Simulation summary

1. fluorinated α-Al2O3(0001), with 15.3 bridging F per nm², recoil ejection of F from the surface, kick 25° from the outward normal at a random open azimuth to the F atom, which has 2 F-Al bonds to the surface and is outermost, 1.37 nm² cell at 0 K: r²SCAN mean length of its F-Al bonds to the surface (before the kick) 1.80 Å, Bader charge of the kicked F (before the kick) -0.86 e, mean Bader charge of the Al bonded to it (before the kick) 2.52 e